monoclinic ZrO2, F–Y complex (F_O–Y_Zr), in its lowest form at each charge by DD-r2SCAN (remark: the supercell may bias an open shell's anisotropy; unreliable, as a carrier is only weakly bound; not checked against measurements) → ∂E^f/∂ε_biax, (001) plane, tensile ε > 0, q = -1, EF = VBM -139 meV/%, linear coefficient of E_f(ε) for uniaxial stress in the [100] direction, ε > 0 in tension, charge state -1, εF at the VBM -106 meV/%
CaF2 (Fm-3m), O on F's site next to interstitial F, in its lowest form at each charge by r²SCAN (remark: the supercell may bias an open shell's anisotropy; not checked against measurements) → ∂E^f/∂ε_biax, (001) plane, tensile ε > 0, q = -1, EF = VBM -81 meV/%, strain sensitivity of the defect formation energy under [110] uniaxial tensile stress, signed minimum over orientations (q = -1, Fermi level at VBM) -30 meV/%, formation energy change per unit tensile strain under [110] uniaxial stress, highest value over orientations, q = -1, EF at the valence band maximum -13 meV/%
alpha-Al2O3 (#167), C–Si complex (C_O–Si_Al), in its lowest form at each charge by HSE (remark: the supercell may bias an open shell's anisotropy; not checked against measurements) → ∂E^f/∂ε_biax, (001) plane, tensile ε > 0, q = +1, EF = VBM 39 meV/%, strain sensitivity of the defect formation energy under [100] uniaxial tensile stress, signed minimum over orientations (q = +1, Fermi level at VBM) -9 meV/%, formation energy change per unit tensile strain under [100] uniaxial stress, highest value over orientations, q = +1, EF at the valence band maximum 34 meV/%
sinoite (Si2N2O), Al–B complex (Al_Si–B_Si), in its lowest form at each charge by r²SCAN (remark: the supercell may bias an open shell's anisotropy; not checked against measurements) → ∂E^f/∂ε_biax, (001) plane, tensile ε > 0, q = +1, EF = VBM 103 meV/%, linear coefficient of E_f(ε) for uniaxial stress in the [100] direction, ε > 0 in tension, charge state +1, εF at the VBM 32 meV/%